First-principles data

With r2SCAN on HSE06 geometries, we obtain for a scandium substitutional on hafnium next to a fluorine substitutional on oxygen in ferroelectric orthorhombic HfO$_{2}$ (charge +1, spin 1/2, on the O site with 3 Hf at a mean 2.10 Å, about C1 symmetry, nucleus: O with 4 Hf at 2.14 to 2.24 Å, 2.69 Å from the atom with the most spin) (remark: a lower, rearranged state exists; the electron may be partly the host's own) a ¹⁷O nuclear quadrupole coupling e²Qq/h of -1.79 MHz and a Voronoi spin population of the atom of 0.023 electrons.

With r2SCAN on HSE06 geometries, we obtain for a zinc substitutional on aluminum next to a zinc substitutional on aluminum in sapphire (Al$_{2}$O$_{3}$) (charge 0, spin 1, about Ci symmetry, nucleus: O with 3 Al at 1.83 to 1.97 Å and 1 Zn at 2.10 Å, 2.61 Å from the atom with the most spin, mean of 2 alike) (remark: HSE06, which gave the structure, may spread the hole too far) a ¹⁷O nuclear quadrupole coupling e²Qq/h of 1.80 MHz and a Voronoi spin population of the atom of 0.065 electrons.